First-principles data

bare Cu(111) versus amorphous SiO2 with 4.1 OH per nm², initial uptake of (cyclopentadienyl)tris(dimethylamido)hafnium after the inhibitor 3-hexyne (100 Pa; a layer with a one-molecule gap in each cell wherever it stays), precursor at 10 Pa by transition-state theory on optB88-vdW//r²SCAN+rVV10 (no better than guessing on published processes) (remark: r2SCAN+rVV10 missed its lab check on sticking probabilities; first steps on ideal surfaces, not a film's selectivity; one patch of a glass that a learned potential made; the slab has a lower form; this approach missed its lab check on selectivity; uptake on Cu(111) is rough) -> lg of the substrate-to-substrate uptake rate ratio, Cu(111) divided by SiO2, T = 150 °C -0.1, lg of the substrate-to-substrate uptake rate ratio, Cu(111) divided by SiO2, T = 250 °C -0.8, lg of the substrate-to-substrate uptake rate ratio, Cu(111) divided by SiO2, T = 350 °C -1.6